First-principles data

DFT (PBEsol) gives MgZnGe2O6 (R3, No. 146) (-1.2% uniaxial strain along [11-20]) a volume of 9.8 Å³ per atom. MACE-MPA-0 (machine-learned potential) predicts that ordered RuGe0.5Si0.5 (P21, No. 4) (-0.8% uniaxial strain along [010]) has a volume of 13.9 Å³ per atom.